Calculated properties

According to r2SCAN, an O atom (bonded to 1 In and 3 Ga; 3.09 Å from the defect) at interstitial H (charge -1; as H on metal; nearest metals Ga at 1.6 Å, Zn at 1.8 Å, Zn at 2.9 Å, Ga at 3.1 Å and Zn at 3.5 Å) in InGaZnO4 in the amorphous phase (remark: not checked against measurements; a learned potential made the glass; usually not the lowest form at this charge; includes a lasting rearrangement of the glass; without the cell's charged background, about 0.2 eV higher per unit of positive charge; with the core hole its sign may differ) has an initial-state O 1s binding-energy shift (relative to its element's mean in the defect-free film) of 0.29 eV and an initial-state O 1s binding-energy shift (relative to the same atom without the defect) of 0.09 eV.

At the rev-vdW-DF2 level, the band of the bend of OH bonded to Si (mixed with the motion of the slab's own bonds; Si-O stretch of OH bonded to Si; the higher in wavenumber of 2 such; 3 modes per cell) at the reacting site before the step O-H* + Mo(NtBu)2(NMe2)2 → O-Mo(NtBu)2(NMe2)* + HNMe2 on (101) surface of α-cristobalite SiO2 with 4.9 Q³ silanols/nm² (lateral cell size 1.6 nm²) (remark: such values missed their lab check in r2SCAN+rVV10) shows a harmonic wavenumber (intensity-weighted mean) of 969 cm-1.